1. zinc-blende GaAs in F4̄3m, Zn_Ga–Mg_Ga complex: HSE06 (remark: Mg_Ga–Zn_Ga(-1) may not be converged) binding energy (positive if they attract) (Fermi level at the valence band's top) -0.02 eV, binding energy (positive if they attract) (between neutral defects) -0.02 eV
2. CsTaB₂O₆ in Pmn2₁, Csᵢ: r²SCAN with HSE06 band edges (remark: further charges may be stable) unpaired electrons (charge +1) 0.00, unpaired electrons (charge 0) 1
3. Rb₃Ti₃P₇S₂₅ in P6₃: r²SCAN+rVV10 volume 26 Å³ per atom
4. ScCu4In in F-43m, (111) surface, ending in 3 Cu over In: r2SCAN work function 4.3 eV
5. Ca₂GeSiN₄ in I4̄, C_N: r²SCAN with HSE06 band edges unpaired electrons (charge +3) 0.00, unpaired electrons (charge +2) 1, unpaired electrons (charge +1) 0.00, unpaired electrons (charge 0) 1, unpaired electrons (charge -1) 0.00
6. rock-salt YP (110) surface in Fm3̄m, terminated by a half layer of YP, with YP beneath: r2SCAN outer atoms move out from slab middle (Y) -0.24 Å, outer atoms move out from slab middle (P) -0.05 Å
7. brannerite-type ZnV₂O₆, vanadium self-interstitial: r²SCAN with HSE06 band edges (remark: further charges may be stable) unpaired electrons (charge +5) 0.00, unpaired electrons (charge +4) 1, unpaired electrons (charge +3) 2, unpaired electrons (charge +2) 3, unpaired electrons (charge +1) 2
8. Hf₂CuSi₄ (001) surface in Cmcm, Hf₂CuSi₄-terminated, with Hf₂CuSi₄ beneath: r2SCAN work function 4.4 eV
9. AgCoS2 in R-3m, (01-12) surface, ending in S over AgCo, from the bulk band edges: HSE06 ionization potential 5.8 eV
10. chalcopyrite MgSiP₂ (101) surface, terminated by a half layer of P, with Mg beneath, from the bulk band edges: HSE06 ionization potential 5.3 eV
11. TeO₃ in R3̄c, V_O: DD-RSH-CAM transition level above valence band (-1/-2) 3.69 eV, transition level below conduction band (-1/-2) 0.37 eV
12. Sc2GaN in R-3m, neutral N vacancy, N-rich: r2SCAN formation energy 4.8 eV